At the r²SCAN level, LiNdTiO4 (P4/nmm) shows a ΔE(VB1–VB2) of 0.00 eV. According to r2SCAN+rVV10, C4H10TeS2Br4 (P1) has a ΔE(VB1–VB2) of 0.70 eV. At the r²SCAN level, KPO3 (P21/c) shows a ΔE(VB1–VB2) of 0.00 eV. According to r2SCAN+rVV10, K3HBr2 (P-3m1) has a ΔE(VB1–VB2) of 1.46 eV.